DFT results

Formula & Space group & Case & Method & Remark & Result \\
\hline
a-SiO$_2$ (4.1 OH/nm²) & - & MoCl5 adsorbed on a full inhibitor layer of dichlorodimethylsilane (bound by SiMe2Cl2 + H* → SiC2H6Cl* + HCl; 2.8 per nm²), less one molecule per cell,, simulation cell cross-section 1.45 nm² & transition-state theory on optB88-vdW//r2SCAN+rVV10 & not checked against measurements; one patch of a glass that a learned potential made; the slab has a lower form; with estimated vibrations & Arrhenius activation energy of molecular desorption (400 °C) 0.71 eV; log10 of the rate constant of molecular desorption in s⁻¹ (250 °C) 9.6; log10 of the rate constant of molecular desorption in s⁻¹ (400 °C) 11.2; log10 of the rate constant of molecular desorption in s⁻¹ (550 °C) 12.2 \\
MoO(C$_2$H$_5$)Cl$_2$* → MoOCl$_2$* + C$_2$H$_5$* on Mo(110) & - & - & harmonic transition-state theory on r2SCAN+rVV10//rev-vdW-DF2 & the same calculation in rev-vdW-DF2 missed its lab check on barriers; the saddle is mainly another motion than the bond's breaking; further bonds break past the saddle & log10 of the forward rate constant in s⁻¹ (200 °C) 8.4; log10 of the forward rate constant in s⁻¹ (300 °C) 9.0; log10 of the forward rate constant in s⁻¹ (400 °C) 9.5; log10 of the backward rate constant in s⁻¹ (300 °C, per site at unit coverages) 7.0 \\
Ir3Si & I4/mcm & r2SCAN structure & PBEsol + Boltzmann transport with a constant mean free path & the same calculation in r2SCAN missed its lab check; the mean Hall coefficient's sign depends on the scattering that is assumed & ordinary weak-field Hall coefficient at 295 K (negative if electron-like) (field along a) 0.783 ×10⁻¹⁰ m³/C; ordinary weak-field Hall coefficient at 295 K (negative if electron-like) (field along c) 1.93 ×10⁻¹⁰ m³/C; ordinary weak-field Hall coefficient at 295 K (negative if electron-like) (averaged over directions) 1.17 ×10⁻¹⁰ m³/C \\
HfIrGe & Pnma & r2SCAN-optimized geometry with lattice parameters b < a < c & LAK & - & ballistic conductance per area (across the (111) plane) 0.379 ×10¹⁵ S/m² \\
ZrO$_2$ in the tetragonal P42/nmc structure with La replacing 12.5% of the cations, charge-balanced by vacancies on 3.12% of the O sites & - & no applied stress, one SQS realization with cell contents Zr$_{28}$La$_4$O$_{62}$ & r2SCAN & the same calculation in r2SCAN+rVV10 missed its lab check; the tetragonal cell is distorted, and is tetragonal only on average & mean static permittivity (at fixed strain) 43.1; lowest principal static permittivity (at fixed strain) 25.9; middle principal static permittivity (at fixed strain) 41.4; highest principal static permittivity (at fixed strain) 62.2 \\
gas-phase dissociation ZrCpH2 → ZrH2 + Cp & - & - & B2GP-PLYP-D3(BJ)//ωB97X-D3(BJ) & not checked against measurements & bond dissociation energy at 0 K 4.86 eV \\
Ti–ring bond cleavage in Ti(cyclo[CCHCHCHCH])Cl$_3$* yielding TiCl$_3$* and cyclo[CCHCHCHCH]* on an N/Ti-terminated TiN(100) slab & - & - & harmonic transition-state theory on rev-vdW-DF2 & this method missed its lab check on barriers; close to its periodic image, so may depend on the cell's size & log10 of the forward rate constant in s⁻¹ (200 °C) -8.3; log10 of the forward rate constant in s⁻¹ (300 °C) -4.6; log10 of the forward rate constant in s⁻¹ (400 °C) -2.0; log10 of the backward rate constant in s⁻¹ (300 °C, per site at unit coverages) 8.5 \\
interstitial H$_2$ in amorphous Ga-Zn-O (Ga:Zn = 5:1) & - & averaged over sites bordering voids & HSE06 (relaxed in HSE06) & a learned potential made the glass; not checked against measurements & lowest single-hop barrier (charge 0, from H2 to one H on metal and a hydroxyl) 0.87 eV; lowest single-hop barrier (charge 0, H2 moves to another place) 0.89 eV \\